| crystal | system | functional | remark | result |
|---|---|---|---|---|
| hydroxylated α-cristobalite SiO2(101) (single silanols, 4.9 OH/nm²) | reaction O-W(NtBu)2(NMe2)* + NH3 → O-W(NtBu)2(NH2)* + HNMe2 (co-reactant's ligand exchange; following O-H* + W(NtBu)2(NMe2)2 → O-W(NtBu)2(NMe2)* + HNMe2; the grafted W is bonded to one O of the surface), computational cell spanning 1.63 nm^2 | transition-state theory on RPBE//r2SCAN+rVV10 | r2SCAN+rVV10 missed its lab check on barriers; a higher saddle may lie on the way | log10(kf/s⁻¹) at 300 °C starting from the adsorbed pre-reaction complex -0.5; log10(kf/s⁻¹) at 400 °C starting from the adsorbed pre-reaction complex 1.2 |
| β-Si3N4(0001) with 6.0 NH2 and 6.0 NH per nm² | reaction N-H* + ZrCp(NMe2)3 → N-Zr(NMe2)3* + CpH (first ligand exchange), 1.50 nm² cell | transition-state theory on HSE06-D3(BJ)//r2SCAN+rVV10 | r2SCAN+rVV10 missed its lab check on barriers; a higher saddle may lie on the way | log10(kf/s⁻¹) at 100 °C starting from the adsorbed pre-reaction complex -12.7; log10(kf/s⁻¹) at 200 °C starting from the adsorbed pre-reaction complex -7.2; log10(kf/s⁻¹) at 300 °C starting from the adsorbed pre-reaction complex -3.7; log10(kf/s⁻¹) at 400 °C starting from the adsorbed pre-reaction complex -1.2 |
| Si0.5Ge0.5(100)-(2×1), with one H on each dimer atom | etch step (*GeH)(*Si)2Si(OH) + H2O(g) + H2O(g) → (*Si)2Si(OH)2 + *GeH2 + H2O(g) (H2O breaking the Si-Ge dimer bond, with a second H2O as the proton's relay), at the Si that starts bonded to O at 1.66, Si at 2.35, Si at 2.36 and Ge at 2.47 Å, whose 2.47 Å bond breaks, 1.22 nm² cell | transition-state theory on r2SCAN+rVV10 | this method missed its lab check on barriers; one random arrangement of the alloy; the saddle may be that of another motion | log₁₀[k(25 °C)/s⁻¹] for reaction from the adsorbed complex -3.7; log₁₀[k(250 °C)/s⁻¹] for reaction from the adsorbed complex 2.7; log₁₀[k(600 °C)/s⁻¹] for reaction from the adsorbed complex 6.0 |
| Ge(100)-(2×1), with one H on each dimer atom | reaction Ge-H* + ZrCl4 → Ge-ZrCl3* + HCl (ligand exchange on a hydrogen-ended surface), 1.28 nm² cell | transition-state theory on ωB97M-V//r2SCAN+rVV10 | not checked against measurements; the products lie above the transition state | lg(k/s⁻¹), adsorbed state → TS, at 300 °C -1.0; lg(k/s⁻¹), adsorbed state → TS, at 400 °C 1.1 |